First-principles data

crystal; space group; case; method; median mean free path of heat carriers [nm]; median group speed of heat-conducting phonon modes [km/s]; thermal-conductivity-weighted median phonon lifetime [ps]
Ga2Te3; Imm2; T = 600 K; r²SCAN+rVV10; 12; 1.5; 8.2
BaRuIrO6; P312; at 600 K; r2SCAN; 6.8; 2.3; 3.5